Computed values

According to r2SCAN meta-GGA, GeIn4S4 in Pa-3 (T = 300 K) has a wavenumber below which vibrational modes carry 50% of the heat current of 23 cm-1 and a wavenumber below which vibrational modes carry 90% of the heat current of 44 cm-1.
According to r2SCAN meta-GGA, Bi2O9Se3 in P21/c (T = 300 K) has a wavenumber below which vibrational modes carry 50% of the heat current of 25 cm-1 and a wavenumber below which vibrational modes carry 90% of the heat current of 116 cm-1.
According to r2SCAN meta-GGA, Ca2N8Si5 in Cc (T = 600 K) has a wavenumber below which vibrational modes carry 50% of the heat current of 86 cm-1 and a wavenumber below which vibrational modes carry 90% of the heat current of 568 cm-1.
According to r²SCAN+rVV10, ErP2Se6Tl in P21 (T = 600 K) has a wavenumber below which vibrational modes carry 50% of the heat current of 19 cm-1 and a wavenumber below which vibrational modes carry 90% of the heat current of 56 cm-1.
At the r²SCAN+rVV10 level, As4HgMgSn2 in I-4 (T = 300 K) shows a wavenumber below which vibrational modes carry 50% of the heat current of 21 cm-1 and a wavenumber below which vibrational modes carry 90% of the heat current of 86 cm-1.
At the r2SCAN meta-GGA level, antifluorite Mg2Ge in Fm-3m (at 300 K) shows a wavenumber below which vibrational modes carry 50% of the heat current of 102 cm-1 and a wavenumber below which vibrational modes carry 90% of the heat current of 219 cm-1.
At the r2SCAN meta-GGA level, ZnGeAsP in R3m (at 600 K) shows a wavenumber below which vibrational modes carry 50% of the heat current of 55 cm-1 and a wavenumber below which vibrational modes carry 90% of the heat current of 107 cm-1.
At the r2SCAN meta-GGA level, PbBiO(PO4) in P-1 (at 300 K) shows a wavenumber below which vibrational modes carry 50% of the heat current of 33 cm-1 and a wavenumber below which vibrational modes carry 90% of the heat current of 286 cm-1.